First-principles data

Formula & Symmetry & Case & Theory & Remark & Result \\
\hline
LaScGa6 & P4/mmm & neutral N interstitial, 32-atom cell, from the pure elements & SOGGA & doubtful: it includes the strain energy of another functional's geometry & E$_f$ 0.05 eV \\
cobalt bromide & P$\bar{3}$m1 & 2D form, 2-layer-thick film & LDA & - & largest local magnetic moment (spin contribution) 2.404 μB \\